Simulation summary

With one-shot HSE06 on r²SCAN+rVV10 orbitals and geometries, we obtain for a free-standing Hf₀.₅Zr₀.₅O₂ slab (parent phase: polar orthorhombic Pca21, orientation: (110), cation layers: 8) (polarization along c, alternating Hf and Zr planes, 3 O replaced by NH per 37 Å² cell on each surface) (remark: not checked against measurements; sensitive to the arrangement of H; the k-mesh can miss a band edge) an average ionization potential of the two surfaces of 6.02 eV, a mean electron affinity of the two faces of 1.34 eV and a calculated electronic band gap (counting any surface states) of 4.7 eV.

With HSE06 on r²SCAN+rVV10 geometries, we obtain for a free-standing (110) film of 6 cation layers cut from tetragonal (P42/nmc) ZrO2 (indexed on a 3.6 × 3.6 × 5.2 Å cell, with 1 HF taken up on each face per 26 Å² cell) (remark: not checked against measurements; it may have no barrier to the lower form; sensitive to the arrangement of H; only metastable; the k-mesh can miss a band edge) an average ionization potential of the two surfaces of 8.50 eV, a mean electron affinity of the two faces of 3.02 eV and a calculated electronic band gap (counting any surface states) of 5.5 eV.

With one-shot HSE06 on r²SCAN+rVV10 orbitals and geometries, we obtain for a free-standing (110) film of 8 cation layers cut from monoclinic (P21/c) HfO2 (with 1 HCl taken up on each face per 38 Å² cell) (remark: this method missed its lab check; sensitive to the arrangement of H; the k-mesh can miss a band edge) an ionisation potential from the bulk valence band maximum averaged over the two faces of 8.92 eV.